Calculated properties

trigonal Al6Se5S (space group P3m1, no. 156) by PBEsol+D3(BJ) => directional harmonic mean hole mass ⟨1/mh*⟩⁻¹ 0.564 m0
monoclinic C10H12N2 (space group P21/c, no. 14), at 1.5 GPa by non-SCC DFTB+LJ (tight binding) (remark: doubtful) => directional harmonic mean hole mass ⟨1/mh*⟩⁻¹ 9.262 m0
monoclinic C2I4O2Pt2 (space group C2/c, no. 15), (001) plane strained biaxially by -1.5% by r²SCAN+D3(BJ) (remark: doubtful) => directional harmonic mean hole mass ⟨1/mh*⟩⁻¹ 2.150 m0
Ga4Al3InAs6Sb2 (space group Cm), +1.2% uniaxial strain along [100] by DFT-PBEsol (remark: doubtful: the gap is so narrow that the bands may be inverted) => directional harmonic mean hole mass ⟨1/mh*⟩⁻¹ 0.274 m0
Mg2Pb3S3Se2 (space group Imm2) by DFT-PBEsol => directional harmonic mean hole mass ⟨1/mh*⟩⁻¹ 0.243 m0
tetragonal CaAl2S4 (space group I422, no. 97), ε_[100] = -0.8%, uniaxial by TASK (remark: doubtful) => directional harmonic mean hole mass ⟨1/mh*⟩⁻¹ 1.131 m0
1T-HfS2 (space group P-3m1, no. 164) by DFT (LDA) => directional harmonic mean hole mass ⟨1/mh*⟩⁻¹ 0.779 m0
monoclinic MgGe2I6 (space group C2/m, no. 12) by rev-vdW-DF2 (remark: doubtful) => directional harmonic mean hole mass ⟨1/mh*⟩⁻¹ 0.935 m0
tetragonal LiInGa4Se8 (space group P-42m, no. 111) by DFT-PBEsol => directional harmonic mean hole mass ⟨1/mh*⟩⁻¹ 1.121 m0
K4Li2AlGaP4 (space group I222), +0.75% biaxial strain in the (001) plane by DFT-r2SCAN => directional harmonic mean hole mass ⟨1/mh*⟩⁻¹ 1.894 m0, E(ε) − E(0) 0.469 meV per atom, mean in-plane stress (negative in compression) 0.489 GPa
rhombohedral CdGaSbS (space group R3m, no. 160) by OFR2 (remark: doubtful: the gap is so narrow that the bands may be inverted) => directional harmonic mean hole mass ⟨1/mh*⟩⁻¹ 0.093 m0
rhombohedral NaBiSTe (space group R3m, no. 160) by DFT-HSE06 (remark: doubtful) => directional harmonic mean hole mass ⟨1/mh*⟩⁻¹ 0.648 m0
Cs3H2F (space group Cmcm) by WC => directional harmonic mean hole mass ⟨1/mh*⟩⁻¹ 0.802 m0, GH 9.68 GPa, VRH-averaged elastic modulus E 23.90 GPa, highest Gamma-point phonon wavenumber of the calculated cell 593.8 cm-1, energy relative to the I4/mmm ordering -1.458 meV per atom, Hill-averaged Poisson ratio 0.235
cubic Li3SO4F (space group P-43m, no. 215) by TPSS (remark: doubtful) => directional harmonic mean hole mass ⟨1/mh*⟩⁻¹ 4.306 m0
C6H16O4P2 (space group P-1), at 4 GPa by rVV10 (remark: doubtful) => directional harmonic mean hole mass ⟨1/mh*⟩⁻¹ 1.329 m0
rhombohedral YGe3O6H3 (space group R3m, no. 160), constrained to the ScGe3O6H3 lattice by DFT-r2SCAN (remark: doubtful) => directional harmonic mean hole mass ⟨1/mh*⟩⁻¹ 3.095 m0